## elementary step CH3CH(CH3)OH* ⟶ CH3C(CH3)OH* + H* on a Ru(0001) surface precovered with trimethylenemethane, C(CH2)3, at 2.9 nm⁻², 1.02 nm² cell, tmm: trimethylenemethane
r²SCAN+rVV10//rev-vdW-DF2 results
remark: the same calculation in rev-vdW-DF2 missed its lab check on clean surfaces' barriers; it binds differently on the clean surface
TS energy shift, covered minus clean surface, gas-referenced: 1.05 eV

## reaction NiCp2* → Ni(cyclo[CCHCHCHCH])(Cp)* + H* on Ni/Si-terminated NiSi(111) precovered with 7.8 Ni per nm², 1.54 nm² cell
rev-vdW-DF2 results
remark: this method missed its lab check on clean surfaces' barriers; the barrier may be far too high, as the path may not begin at the reactant's lowest pose; it binds differently on the clean surface
TS energy shift, covered minus clean surface, gas-referenced: -1.08 eV

## *Rh(CH2CHCH2)3 → *Rh(CH2CHCH2)2(CH2CHCH) + *H on CO*-precovered Rh(111), 7.6 CO* nm⁻², 1.57 nm² cell
rev-vdW-DF2 results
remark: this method missed its lab check on clean surfaces' barriers; the clean surface's value is doubtful
TS energy shift, covered minus clean surface, gas-referenced: -0.81 eV

## IrF6* → IrF5* + F* on H-precovered Al/Ir-terminated IrAl(110) (7.8 H/nm²), 1.02 nm² cell
optB88-vdW//rev-vdW-DF2 results
remark: the same calculation in rev-vdW-DF2 missed its lab check on clean surfaces' barriers; the layer rearranges into a higher form than its reference, and a lower one may exist; the clean surface's value is doubtful
TS energy shift, covered minus clean surface, gas-referenced: -0.02 eV

## reaction IrCp(CO)2* + O* → Ir(CO)2* + cyclo[CH(O)CHCHCHCH]* on Ir(211) precovered with 7.7 O per nm², 1.82 nm² cell
optB88-vdW//rev-vdW-DF2 results
remark: the same calculation in rev-vdW-DF2 missed its lab check on clean surfaces' barriers; a lower path, on which other bonds change too, may exist; only an estimate, as no saddle converged; the clean surface's cell may differ in width; the clean surface's value is doubtful
TS energy shift, covered minus clean surface, gas-referenced: 3.94 eV

## reaction Rh(CH2CHCH2)(CO)2* → Rh(CH2CHCH2)(CO)* + CO* on Si-terminated MnP-type RhSi(011) (axes b < a < c) precovered with 7.6 Cl per nm², 1.58 nm² cell
rev-vdW-DF2 results
remark: this method missed its lab check on clean surfaces' barriers; the layer rearranges into a higher form than its reference, and a lower one may exist; the clean surface's value is doubtful
TS energy shift, covered minus clean surface, gas-referenced: 1.31 eV

## the reaction Mo(CH2CHCH2)4* + O* → Mo(CH2CHCH2)3(CH2CHCH)* + OH* on Mo(110) precovered with 9.1 O per nm², 1.75 nm² cell
RPBE//rev-vdW-DF2 results
remark: it binds differently on the clean surface; the clean surface's cell may differ in width
TS energy shift, covered minus clean surface, gas-referenced: 1.78 eV

## Si2Cl6* → SiCl2SiCl3* + Cl* step on IrSi(011) with Si termination, axes b < a < c, and 5.1 F per nm² preadsorbed, 1.57 nm² cell
optB88-vdW//rev-vdW-DF2 results
remark: the same calculation in rev-vdW-DF2 missed its lab check on clean surfaces' barriers; the saddle has no imaginary mode on a rigid slab; it binds differently on the clean surface
TS energy shift, covered minus clean surface, gas-referenced: 0.72 eV

## the reaction TaCl5* + Si* → TaCl4* + SiCl* on Si-terminated TaSi2(10-12) precovered with 11.8 Si per nm², 1.53 nm² cell
rev-vdW-DF2 results
remark: this method missed its lab check on clean surfaces' barriers; the surface itself rearranges; the clean surface was searched harder than the layer
TS energy shift, covered minus clean surface, gas-referenced: 0.43 eV

## Al(CH3)2Cl_ads → Al(CH3)Cl_ads + CH3_ads on CuAl2(001) (θ phase, Al termination, 6.8 preadsorbed I/nm²), 1.46 nm² cell
r²SCAN+rVV10//rev-vdW-DF2 results
remark: the same calculation in rev-vdW-DF2 missed its lab check on clean surfaces' barriers; the saddle has no imaginary mode on a rigid slab; the surface itself rearranges; the layer rearranges into a higher form than its reference, and a lower one may exist; it binds differently on the clean surface
TS energy shift, covered minus clean surface, gas-referenced: 1.83 eV

## AlH(CH3)2(ads) → Al(CH3)2(ads) + H(ads) on Al-terminated RuAl(100) at a Cp precoverage of 3.1 nm⁻², 1.61 nm² cell
r²SCAN+rVV10//rev-vdW-DF2 results
remark: the same calculation in rev-vdW-DF2 missed its lab check on clean surfaces' barriers; it binds differently on the clean surface; the clean surface's cell may differ in width
TS energy shift, covered minus clean surface, gas-referenced: 0.67 eV

## reaction SiH* → H* + Si* on Si-terminated Mo3Si(110) precovered with 14.8 Si per nm², 1.35 nm² cell
rev-vdW-DF2 results
remark: this method missed its lab check on clean surfaces' barriers; the layer has a lower arrangement that the search missed
TS energy shift, covered minus clean surface, gas-referenced: 1.11 eV